DFT results

Within rev-vdW-DF2, CH2NH on θ-CuAl2(101), Al/Cu termination is found to have a minimum bond length from adsorbed-species carbon to surface aluminum of 2.01 Å, a minimum bond length from adsorbed-species nitrogen to surface aluminum of 1.91 Å, a minimum bond length from adsorbed-species nitrogen to surface copper of 2.04 Å, a d_max(C-H) within the adsorbate of 1.11 Å, a C–N bond length in the adsorbate of 1.49 Å and a N–H bond length in the adsorbate of 1.03 Å.
near-interfacial oxygen vacancy in the HfO2/GaN(0001) system (2.1 Å into the amorphous HfO2 from interface 2, the N face, (000-1), of GaN against HfO2, at a site bonded to 3 Hf) was studied in HSE06 (remark: one site in one model), where its net spin moment of the cell at charge +1 equals 1 μ_B, its minimum Hf–Hf distance across the vacancy (q = +1) equals 3.35 Å and its Hirshfeld spin population of the most spin-polarized atom, Hf, charge state +1 equals 0.32 μ_B.
Within r2SCAN, cubic vanadium monocarbide [#225] (in tension along [111], other stresses relaxed) (remark: run without spin, though a magnetic state lies lower at the highest stress) is found to have a minimum acoustic wave modulus ρv_min² (5% strain in tension) of 179.7 GPa and a minimum acoustic wave modulus ρv_min² (7.5% strain in tension) of 155.1 GPa.
Within PBEsol on HSE06 geometries, Nb on Hf's site next to Sn on Hf's site in monoclinic HfO2 [P21/c] (charge 0, spin 1/2, about C1 symmetry, nucleus: O with 1 Nb at 1.98 Å, 1 Hf at 2.09 Å and 1 Sn at 2.12 Å, 1.98 Å from the atom with the most spin) (remark: the sign means little, as η is near 1) is found to have an electric quadrupole interaction constant eQV_zz/h of O-17 of -1.31 MHz.
C on B's site next to C on B's site in BN [F-43m] (charge 0) was studied in r2SCAN, where its net atomic charge from Bader analysis for one N atom 1.3 Å from the center of the defect equals -1.46 e, its mean QTAIM charge q(N) of 4 atoms 1.9 Å from the centre of the defect equals -1.80 e, its mean QTAIM charge q(B) of 2 atoms 2.1 Å from the centre of the defect equals 2.20 e, its net atomic charge from Bader analysis for one N atom 2.4 Å from the center of the defect equals -2.19 e, its mean QTAIM charge q(B) of 4 atoms 2.9 Å from the centre of the defect equals 2.20 e and its mean QTAIM charge q(N) of 2 atoms 3.0 Å from the centre of the defect equals -2.17 e.
Within r2SCAN ΔSCF on r2SCAN+rVV10 geometries, a B atom (in B2H5; bonded to 4 H and B) of the adsorbed product of the step B2H6 → H* + B2H5* (B2H6 dissociates at its B-H bond) on bare Al(111) (coverage 0.91 per nm²) (remark: not checked against measurements; the product may have lower forms) is found to have a work-function-corrected B 1s BE shift (adsorbate-free surface Φ added) relative to B bonded to 4 H and B in gas-phase B2H6 of -3.22 eV, a B 1s core-level shift in the initial-state approximation (referenced to B bonded to 4 H and B in gas-phase B2H6, with the pre-adsorption work function added) of -0.13 eV and a final-state part of ΔBE(B 1s) vs. B bonded to 4 H and B in B2H6(g) (work function Φ of the adsorbate-free surface added) of -3.09 eV.
HfAu3 [Pmmn] (with the a axis shorter than b) was studied in PBEsol + Boltzmann transport (remark: the same calculation in r2SCAN missed its lab check), where its phonon-limited electron mean free path at 295 K along the a axis, calculated as ρλ divided by the phonon-limited resistivity equals 8.26 nm, its λb at 295 K, electron mean free path from (ρλ)_b/ρph,b equals 7.05 nm, its electron mean free path in the c direction at 295 K, as the ρλ product over the electron-phonon resistivity equals 6.99 nm, its current-weighted electron mean free path along the a axis at 295 K equals 8.80 nm, its current-weighted average electronic mean free path in the b direction at 295 K equals 7.86 nm and its c-axis electron mean free path at 295 K (current-weighted average) equals 7.48 nm.
solid C12H28GeN2S2Te (SMILES CN(C)CC(C)(C)[S][Ge]1([Te-])[S]C(C)(C)C[N+]1(C)C) (molecular crystal, space group P21/c, 4 formula units per primitive cell) was studied in r2SCAN+rVV10//rev-vdW-DF2 (remark: the same calculation in rev-vdW-DF2 missed its lab check on differences between like compounds), where its static sublimation energy without vibrational contributions equals 144.9 kJ mol⁻¹ and its ΔH_subl at 298 K (est., static energy less 2RT) equals 140.0 kJ mol⁻¹.
Within r2SCAN+rVV10, a bilayer of BiTeBr (Br-Bi-Te from the bottom) on BiTeBr (Te-Bi-Br from the bottom) with its upper layer shifted 5/6 of the cell's long diagonal from AbC CaB stacking (sites lettered from the bottom, anions in capitals, AbC AbC is at 1/3) (remark: not checked against measurements) is found to have a stacking energy relative to AbC AbC of 51.28 meV per unit cell and an interlayer distance between facing atomic planes of 3.470 Å.
Within r2SCAN, interstitial F (F_i) diffusion in orthorhombic molybdenum hemicarbide [#60] (at the highest saddle for diffusion in three dimensions, F next to 4 Mo and 3 C) is found to have a closest F-Mo contact of 2.01 Å, a closest F-C contact of 2.22 Å, a separation of the fluorine atom from the closest ideal F-neighboring molybdenum lattice site of 1.54 Å and a jump length of F of 3.13 Å.
Within HSE06-D3(BJ)//r2SCAN+rVV10, the reaction Si3H8(g) → Si3H7* + H* (dissociative adsorption) at neighbouring atoms of two dimers in one row (bare Si and bare Si) on otherwise H-covered Si(001)-2×1 (2.36 nm² cell) (remark: not checked against measurements) is found to have an adsorption energy of the reactant before it reacts (negative values mean binding) of -0.89 eV and a reaction energy ΔE, separated reactants → product of -2.90 eV.
The band of the Hf-O stretch of O bonded to Hf and Si (mixed with the Si-O stretch of O bonded to Hf and Si; motion of the slab's own bonds; one mode per cell) at the reacting site after the step O-H* + HfCl4 → O-HfCl3* + HCl on Si0.5Ge0.5(100), with OH on each dimer's Si and H on its Ge, on alternate sides of the row (1.2 nm² cell) was studied in PBEsol (remark: one random arrangement of the alloy; the product may have lower forms), where its harmonic vibrational frequency equals 444 cm^-1.
A substitutional C atom adjacent to a substitutional N atom in germanium-I (net spin 1 μB at charge -2 and 0 μB at charge -3) was studied in HISS (remark: it has rearranged away from the named sites; one charge is never the lowest (negative U); such values missed their lab check), where its Franck–Condon relaxation energy in charge state -2 after a vertical transition from charge state -3 equals 0.13 eV, its Huang–Rhys factor on the q = -2 potential energy surface, starting from the q = -3 structure equals 11, its ħω_eff, charge state q = -2, along the -2/-3 configuration coordinate equals 12 meV, its Franck–Condon relaxation energy in charge state -3 after a vertical transition from charge state -2 equals 0.14 eV, its Huang–Rhys factor on the q = -3 potential energy surface, starting from the q = -2 structure equals 11 and its ħω_eff, charge state q = -3, along the -2/-3 configuration coordinate equals 12 meV.
the gas-phase silylation reaction Co(CH2CHCH2)(CO)3 + Si2Cl6 → Co(SiCl3)(CO)3 + SiCl3CH2CHCH2 was studied in ωB97M-V//ωB97X-D3(BJ) (remark: not checked against measurements; an atom bridges the metal and another atom in the product), where its enthalpy of reaction at 298 K equals -11.1 kJ mol⁻¹, its free enthalpy of reaction ΔrG at 100 °C and 1 bar equals -21.9 kJ mol⁻¹, its free enthalpy of reaction ΔrG at 200 °C and 1 bar equals -24.9 kJ mol⁻¹, its free enthalpy of reaction ΔrG at 300 °C and 1 bar equals -27.8 kJ mol⁻¹ and its free enthalpy of reaction ΔrG at 400 °C and 1 bar equals -30.7 kJ mol⁻¹.
Within r2SCAN, an O atom (bonded to 4 In; 2.64 Å from the defect) at an O vacancy with one H 3.3 Å away (charge -1; as H on metal; the missing O was bonded to 3 In and 1 Zn; the metals nearest to the vacant site are In at 1.8 Å, In at 1.9 Å, In at 2.0 Å, In at 3.4 Å and In at 3.5 Å) in a-InZnO (In:Zn = 2:1) (remark: not checked against measurements; a learned potential made the glass; metals trap two of the electrons, and in HSE06 such forms are almost never as stable as charge +1; without the cell's charged background, about 0.2 eV higher per unit of positive charge; with the core hole its sign may differ) is found to have a ΔEB(O 1s, initial state) with respect to the pristine-film O average of 0.31 eV and an initial-state O 1s core-level binding energy shift relative to the same atom in the defect-free structure of 0.06 eV.
Within r2SCAN, a Te-for-As substitution in cubic aluminium arsenide (charge +1) (remark: such values missed their lab check; one k-point can split like atoms by about 0.3 eV) is found to have an initial-state As 3d core-level binding-energy shift relative to the perfect crystal, averaged over 12 atoms 4.1 Å from the defect center of 0.35 eV.
a free-standing (110) film of 6 cation layers cut from tetragonal (P42/nmc) Hf0.5Zr0.5O2 (indexed on a 3.6 × 3.6 × 5.2 Å cell, Hf and Zr in alternate planes, with 2 HF taken up on each face per 26 Å² cell) was studied in r2SCAN on r2SCAN+rVV10 geometries (remark: not checked against measurements; the bare film is only metastable; it may have no barrier to the lower form; only metastable), where its [E(slab + n HF) − E(bare slab) − n E(HF)]/n equals -2.479 eV.
Within r2SCAN, a Ga atom (bonded to 4 O; 2.99 Å from the defect) at an O vacancy with two H 3.9 and 4.1 Å away (charge 0; as two H on metals; the missing O was bonded to 3 Ga; the metals nearest to the vacant site are Ga at 2.1 Å, Ga at 2.1 Å, Ga at 2.8 Å, Ga at 2.9 Å and Ga at 2.9 Å) in a-InGaO (In:Ga = 1:5) (remark: such values missed their lab check; a learned potential made the glass; includes a lasting rearrangement of the glass) is found to have a ⁷¹Ga QCC (C_Q) of 21.6 MHz and a ηQ of 0.88.
A C-for-O substitution adjacent to interstitial Li in quartz (silicon dioxide) [#154] (charge 0, spin 1/2, about C1 symmetry, nucleus: O with 2 Si at 1.61 to 1.62 Å, 2.81 Å from the atom with the most spin) was studied in HSE06, where its ¹⁷O isotropic hyperfine coupling constant equals -9.82 MHz, its uniaxial hyperfine constant b of the oxygen-17 nucleus (A∥ = a + 2b) equals -3.82 MHz, its electric quadrupole interaction constant eQV_zz/h of O-17 equals -5.21 MHz, its quadrupolar asymmetry parameter ηQ equals 0.18, its Voronoi atomic spin population ρ equals 0.023 electrons and its s-orbital spin population in the atom's PAW sphere equals 0.001 electrons.
The O atom (of those within 4 Å) whose 1s level changes most at an O vacancy (charge 0) in non-crystalline In–Ga–Zn oxide with [In]:[Ga]:[Zn] = 3:1:1 was studied in LAK on r2SCAN geometries (remark: such values missed their lab check; a learned potential made the glass; some sites may ionize in a larger cell; some sites aren't minima in HSE06; some sites include a lasting rearrangement of the glass), where its mean absolute nuclear quadrupole coupling constant C_Q of oxygen-17 across 31 sites equals 3.35 MHz, its min abs(C_Q) of ¹⁷O over 31 sites equals 0.90 MHz, its maximum magnitude of the ¹⁷O quadrupolar coupling constant C_Q over 31 sites equals 5.98 MHz, its standard deviation (1σ) of the magnitude of the ¹⁷O quadrupolar coupling constant C_Q over 31 sites equals 1.39 MHz, its average absolute ¹⁷O quadrupole coupling constant C_Q for the 3 sites where O is bonded to 2 In and 1 Ga equals 4.19 MHz and its ¹⁷O quadrupole coupling constant magnitude C_Q averaged over the 3 sites where the ¹⁷O bonds to 2 In, 1 Ga and 1 Zn equals 3.02 MHz.
Within HSE06 ΔSCF on r2SCAN geometries, the O atom (of those within 4 Å) whose 1s level changes most at an O vacancy (charge +2) in a-InGaO (In:Ga = 2:1) (remark: not checked against measurements; a learned potential made the glass; some sites aren't minima in HSE06; some sites include a lasting rearrangement of the glass) is found to have a 1-standard-deviation spread of the O 1s XPS chemical shift over 35 sites of 0.44 eV.
Mo(CH2CHCH2)Cp(CO)2 adsorbed on Mo(110) precovered with 4.6 O per nm² (1.75 nm² cell) was studied in RPBE//rev-vdW-DF2 (remark: the same calculation in rev-vdW-DF2 missed its lab check on clean surfaces), where its adsorption energy ΔE_ads (exothermic negative) equals -1.75 eV.
Within B2GP-PLYP-D3(BJ)//ωB97X-D3(BJ), the gas-phase dissociation WCl5(NMe3) → WCl4(NMe3) + Cl (remark: not checked against measurements) is found to have a bond dissociation energy (BDE) at 0 K of 2.63 eV.
A Zn atom (bonded to 4 O; 3.56 Å from the defect) at an O vacancy (charge +2; the missing O was bonded to 1 In and 3 Zn; nearest metals Zn at 2.0 Å, Zn at 2.2 Å, Zn at 2.5 Å, In at 2.6 Å and In at 3.3 Å) in a-InZnO (In:Zn = 1:5) was studied in LAK on r2SCAN geometries (remark: such values missed their lab check; a learned potential made the glass), where its nuclear quadrupole coupling constant C_Q of ⁶⁷Zn equals 28.3 MHz.
A S-for-N substitution adjacent to a missing Ga atom in wurtzite gallium(III) nitride [#186] (net spin 2 μB at charge 0 and 1 μB at charge -1) was studied in HISS, where its ΔQ (0/-1) equals 1.66 amu^½ Å and its ΔR_max between charge states 0 and -1 equals 0.10 Å.
initially bare rutile GeO2(110), after replacing 1.9 O per nm² by S (1.07 nm² cell) was studied in RPBE//r2SCAN+rVV10 (remark: sensitive to the slab's thickness), where its change in vacuum level on surface modification, aligned to the potential in the slab interior equals -0.02 eV.
C on O's site next to Sn on Ga's site in beta-Ga2O3 [C2/m] (charge 0, spin 1/2, on the Ga site with 6 O at a mean 2.00 Å and the O site with 3 Ga at a mean 1.87 Å, about Cs symmetry, nucleus: C with 2 Ga at 1.87 Å and 1 Sn at 2.01 Å, part of the defect and with the most spin) was studied in DD-PBE0 on HSE06 geometries (remark: this charge is never the stable one), where its A_iso(¹³C) equals 85.3 MHz, its ¹³C anisotropic hyperfine parameter b (A∥ = a + 2b) equals 70.8 MHz and its Voronoi atomic spin population ρ equals 0.821 electrons.
A F-for-O substitution adjacent to a Ga-for-Al substitution in theta-aluminium oxide (in its lowest form at each charge) was studied in r2SCAN (remark: not checked against measurements), where its minimum principal component of the elastic dipole tensor, charge state -1, Fermi level at the valence band maximum (positive for expansion) equals 6.6 eV, its middle principal elastic dipole moment at charge -1, Fermi level at VBM (sign convention: positive expands the crystal) equals 9.2 eV and its P1 in the -1 charge state for EF = Ev (elastic dipole principal values ordered P1 ≥ P2 ≥ P3, positive for dilatation of the crystal) equals 12.3 eV.
Within r2SCAN, an In atom (bonded to 6 O; 3.17 Å from the defect) at interstitial H (charge +1; as a hydroxyl; nearest metals In at 2.4 Å, In at 2.6 Å, Zn at 2.8 Å, In at 2.8 Å and In at 2.8 Å) in a-InZnO (In:Zn = 5:1) (remark: not checked against measurements; a learned potential made the glass; without the cell's charged background, about 0.2 eV higher per unit of positive charge; with the core hole its sign may differ) is found to have a ΔEB(In 1s, initial state) with respect to the pristine-film In average of -0.12 eV and an initial-state In 1s core-level binding energy shift relative to the same atom in the defect-free structure of 0.09 eV.
Within r2SCAN+rVV10 with HSE06 band edges, a Ca-for-Cd substitution in wurtzite cadmium(II) selenide [#186] is found to have an only thermodynamically stable charge state of 0.00 e.
the aqueous cleavage of the Si-Si bond of SiF3-SiH2BH3⁻ (a cluster model of boron-doped silicon) by F⁻ (3 further explicit waters, etchant at 1 mol/L, an alternative to the lowest path found, associative path) was studied in ωB97M-V/C-PCM//B3LYP-D4 (remark: this method missed its lab check; rough, as a constrained structure stands in for a saddle; continuum solvation is poor at so high a charge), where its effective activation Gibbs energy at 25 °C (maximum rise above the lowest preceding minimum, reactants included) equals 143.9 kJ mol⁻¹.
an O vacancy in amorphous In-Ga-Zn oxide (In:Ga:Zn = 2:1:2) (161-atom sample no. 1, Fermi level at the conduction band minimum, against ½O2) was studied in DD-PBE0 (remark: a learned potential made the glass; not checked against measurements), where its formation energy of the most favorable site in the +2 charge state equals 2.02 eV.